r²SCAN gives Cr3CAs(110) (Cmcm, no. 63) (8.4 Å film) (remark: not the ground state; doubtful) a surface energy of 1.46 J/m2.
optPBE-vdW gives a neutral O vacancy (next to 1 Nb and 1 W) in VNbW2O10 (P4mm, no. 99) (28-atom cell, from the pure elements) (remark: doubtful: it includes the strain energy of another functional's geometry) a defect formation energy of 5.48 eV.
HSE predicts that TiSi2-type RuAl2(001) (8.8 Å film) (remark: doubtful) has a work function of 4.48 eV.
GAM gives a neutral In self-interstitial in BaMg4In8 (C2/m, no. 12) (26-atom cell) (remark: doubtful) a density of states within about 0.4 eV of the Fermi level of 0.412 states/eV per atom.
MACE-MPA-0 (machine-learned potential) predicts that Co2PtAl3 (P4/mmm, no. 123) (remark: doubtful: it relaxed to a cell whose proportions differ from the given one's by over 8%) has a lowest optical phonon at the zone centre (negative if imaginary) of 88.13 cm⁻¹.
MACE-MPA-0 (machine-learned potential) gives a neutral Se vacancy (site 6 of 9) in HfPt4Se9Te (P3m1, no. 156) (45-atom cell, from the pure elements) (remark: doubtful: it includes the strain energy of another functional's geometry) a defect formation energy of 1.51 eV.
MACE-MPA-0 (machine-learned potential) gives a neutral Sc vacancy (13-fold site) in Sc6PtSn2 (P31m, no. 157) (27-atom cell, from the pure elements) a defect formation energy of 1.72 eV.
r²SCAN gives SrAg3Ga2(100) (C2/m, no. 12) (14.8 Å film) a mean distance to the nearest neighbour of 2.700 Å, a distance between the film's outermost nuclei of 12.78 Å and a shortest distance between two atoms of 2.457 Å.
r²SCAN+SOC predicts that PuIn (P4/mmm, no. 123) has a calculated band gap of 0.00 eV.
GGA-PBEsol gives a neutral Ni vacancy in NbFeNiGa (I-4m2, no. 119) (32-atom cell) a density of states within about 0.4 eV of the Fermi level of 0.677 states/eV per atom.
DFT-LDA gives Hg3Te2Se (Pm, no. 6) (remark: doubtful: it includes the strain energy of another functional's geometry) an energy of mixing from HgSe and HgTe in the R3m structure of 8.495 meV/atom.
r²SCAN gives a neutral Mg antisite on the Au site (next to 6 Au, 1 Ga and 7 Mg) in Mg5Au6Ga (C2/m, no. 12) (24-atom cell) (remark: doubtful) a density of states within about 0.4 eV of the Fermi level of 0.304 states/eV per atom.
HSE gives ScHf2Zr4(0001) (R-3m, no. 166) (17.9 Å film) a calculated band gap of 0.00 eV.
GGA-PBEsol predicts that Pt6Pd5Ga (Immm) has a density of states within about 0.4 eV of the Fermi level of 1.199 states/eV per atom.
HSE predicts that Cu6As2PS7 (Cc, no. 9) (middle pair) (remark: doubtful: the run may have ended in a false, metastable or unconverged electronic or spin state) has a density of states within about 0.4 eV of the Fermi level of 0.258 states/eV per atom.
HSE gives a thin film exposing the (001) face of Au6Ag5In (about 12 Å thick ({110} on the underlying tetragonal axes)) a work function of 4.45 eV.